Formula	Space group	Case	Functional	Remark	Result
tetragonal double perovskite Cs₂AgAuCl₆	-	+2.4% [001] uniaxial strain, lateral dimensions fixed	B3LYP	-	calculated min. direct gap 1.654 eV
HfZr₃Se₁₂	Cm	-	r2SCAN+D3(BJ)	-	calculated min. direct gap 0.886 eV
BaAg2GeS4	I222	-	DFT (r2SCAN)	-	calculated min. direct gap 1.134 eV
C₅H₆N₂O₅	P1̄	+2.4% biaxial strain parallel to (001), zero out-of-plane strain	rVV10	-	calculated min. direct gap 2.579 eV
KBi₂NbS₆	C2/m	-	LC-ωPBE	-	calculated min. direct gap 6.152 eV
Y₄Hf₃Zr₃O₁₈	Cm	-	GW (G0W0@r2SCAN)	-	calculated min. direct gap 4.484 eV
Cs₄HgP₂	R3̄m	-	B3LYP	-	calculated min. direct gap 2.055 eV
Pb4ZnS4Te	I4/m	-	hybrid DFT (HSE06)	-	calculated min. direct gap 1.759 eV
NaLiV₂S₄	P3̄m1	-	TM	-	calculated min. direct gap 0.850 eV
C10H10Cl2HgN6O2	P-1	at 3 GPa	HSE06+D3(BJ)	-	calculated min. direct gap 3.255 eV; m_h* (harmonic average over directions) 1.415 m_0
Ge3SeTe2	Pmmn	-1% biaxial strain in the (100) plane	DFT (r2SCAN)	-	calculated min. direct gap 0.322 eV
PbZn₄S₂Te₃	Cm	lattice fixed to that of CdZn₄S₂Te₃	LAK	-	calculated min. direct gap 2.074 eV
Rb₂SrF₂I₂	I4/mmm	-	hybrid DFT (HSE06)	-	calculated min. direct gap 5.130 eV
C6H11NO2	P-1	+1.5% uniaxial strain along [010], other dimensions held	r2SCAN+D3(BJ)	doubtful: a label or description may not fit the structure that was computed	calculated min. direct gap 5.360 eV
Ga₂TaSbO₈	Cmmm	at 9 GPa	DFT (PBEsol)	-	calculated min. direct gap 1.843 eV
LiAuSe	Cmcm	-	hybrid DFT (HSE06)	-	calculated min. direct gap 2.288 eV
Cu₂MgGeTe₄	I4̄	-	B1WC	doubtful	calculated min. direct gap 0.822 eV
Ba2GaSnP	P21/m	-	DFT (r2SCAN)	doubtful: the gap is so narrow that the bands may be crossed or inverted	calculated min. direct gap 0.424 eV
Rb₄KH₅	R3̄m	-	HSEsol	-	calculated min. direct gap 3.823 eV
Cu₂CaSiS₃Se	Cm	-	GW (G0W0@r2SCAN)	-	calculated min. direct gap 2.610 eV
ZnSnO₂	Imma	-	HSEsol	-	calculated min. direct gap 2.612 eV
PdTeO₃	P2₁/m	(001) plane strained biaxially by +1%	GW (G0W0@r2SCAN)	-	calculated min. direct gap 2.231 eV; median of the energy distribution of optical transitions 6.757 eV
MgAl₂Te₄	Ama2	lattice fixed to that of MgGa₂Te₄	hybrid DFT (HSE06)	-	calculated min. direct gap 1.756 eV
CN	Pnnm	-	MS-PBEl	-	calculated min. direct gap 5.137 eV
Cs2PdO2	Immm	-	DFT-LDA	-	calculated min. direct gap 0.896 eV
C12H7NO3	P-1	at 1 GPa	optB88-vdW	-	calculated min. direct gap 2.009 eV
AsS	C2/c	-	HSE06+D3(BJ)	-	calculated min. direct gap 2.545 eV
C₂N₂O₃	Pnma	-	HSE06+D3(BJ)	-	calculated min. direct gap 4.338 eV
HfSnPt2S8	P2/m	-	HISS+SOC	-	calculated min. direct gap 1.792 eV
Ce₂HfO₆	P3̄m1	-3% [0001] uniaxial strain, lateral dimensions fixed	B3LYP	-	calculated min. direct gap 3.592 eV
SrBaZr₂O₆	P4/mmm	-	DFT (PBEsol)	-	calculated min. direct gap 3.460 eV
KNaBeGeCl₆	R3	(0001) plane strained biaxially by +1%	hybrid DFT (HSE06)	-	calculated min. direct gap 5.360 eV; strain energy per atom 0.254 meV/atom; average in-plane stress (σ_xx + σ_yy)/2 (tensile > 0) 0.171 GPa